DFT results

PET-OMAD-S (machine-learned potential) gives La4O4TeS in Cmmm a transverse speed of sound in a polycrystal of 2.221 km/s and an elastic Debye temperature of 270.2 K. rigid-ion Morse (force field) predicts that SrCa3SiGeO8 in C2 has a transverse speed of sound in a polycrystal of 3.131 km/s and an elastic Debye temperature of 429.4 K. DFT (PBEsol) predicts that Ba2SrIn2As3P in Cm has a transverse speed of sound in a polycrystal of 1.953 km/s and an elastic Debye temperature of 212.0 K. DFT (PBEsol) predicts that Cd2ZnTe3 in Cmc21 has a transverse speed of sound in a polycrystal of 1.662 km/s and an elastic Debye temperature of 174.9 K. PET-OMAD-S (machine-learned potential) gives Zr6Zn4InSn in I4/mmm a transverse speed of sound in a polycrystal of 2.440 km/s and an elastic Debye temperature of 304.8 K. DFT (r2SCAN) predicts that In2Ga2P3As in Cmm2 has a transverse speed of sound in a polycrystal of 2.963 km/s and an elastic Debye temperature of 342.4 K. DFT (PBEsol) gives Y3CoZn2 in P4/mmm a transverse speed of sound in a polycrystal of 2.370 km/s and an elastic Debye temperature of 287.8 K. DFT (LDA) predicts that InAl2P2N in I-4m2 has a transverse speed of sound in a polycrystal of 3.483 km/s and an elastic Debye temperature of 447.5 K.